{"formula": "AuAsS", "sg": "Pca21", "case": "wavelength: 980, thickness: 1500, diameter: 20, bias: 2, gap: G0W0, bands: hse06", "xc": "G₀W₀@r2SCAN, with r2SCAN's spin-orbit correction", "calculated energy gap of the photodiode's absorbing layer [eV]": 0.88}
{"formula": "Ca2ZrO4", "sg": "No. 55", "xc": "HSE06, with r2SCAN's spin-orbit correction", "calculated energy gap of the photodiode's absorbing layer [eV]": 5.47}
{"formula": "Hg3MoO6", "sg": "P-1", "xc": "HSE06, with r2SCAN's spin-orbit correction", "calculated energy gap of the photodiode's absorbing layer [eV]": 2.43}
{"formula": "BaGe2P2", "sg": "P42mc", "xc": "HSE06, with r2SCAN's spin-orbit correction", "calculated energy gap of the photodiode's absorbing layer [eV]": 1.24}